DFT results

Formula  System  Method  Remark  Segregation energy from the same sort of site in bulk Al3Sc (negative if bound) at the most stable site [eV]
interstitial C at the Σ11 (113)[1-10] symmetric tilt grain boundary in L12 Al3Sc  solute coverage 0.9 atoms/nm²  r2SCAN meta-GGA  not checked against measurements  -0.43